Simulation summary

Within HSE06 hybrid DFT, a zinc-on-aluminum substitution (Zn_Al) (3-fold site) in PdAl3 [No. 11] (1 out of 36) is found to have a substitution energy of -0.11 eV.
Within BEEF-vdW, Sn substituting for P (site 5 of 6) in InGa4BP6 [P3m1] (1 in 24) (remark: doubtful: it includes the strain energy of another functional's geometry) is found to have a substitution energy of 2.34 eV.